First-principles data

Crystal & Symmetry & Case & Method & Remark & Result \\
\hline
TiZr$_{2}$HfS$_{8}$ & No. 21 & - & r²SCAN & doubtful: it includes the strain energy of another functional's geometry & ΔH$_{f}$ -1.59 eV/atom \\
MgInAlO4 & Imma & neutral In vacancy, 28-atom cell, from the pure elements & r²SCAN & - & defect formation energy 8.58 eV \\
Nb$_{2}$Ta$_{2}$Sr$_{3}$Ba$_{2}$O$_{15}$ & No. 156 & - & vdW-DF & - & calculated band-gap energy 3.20 eV \\
Sr2AgO4 & I4/mmm & (001) surface, 6.2 Å film & vdW-DF & - & vacuum work function 3.98 eV \\